Calculated properties

Crystal, System, Functional, Remark, Quadrupole interaction constant C_Q of the ⁷¹Ga nucleus [MHz]
amorphous InGaZnO4 (cooled at 3 K/ps), "Ga atom (bonded to 4 O; 3.46 Å from the defect) at interstitial H (charge +1; as a hydroxyl; nearest metals In at 2.5 Å, In at 2.7 Å, In at 2.7 Å, Zn at 2.7 Å and Ga at 2.7 Å)", HSE06 on r²SCAN geometries, such values missed their lab check; a learned potential made the glass, 9.7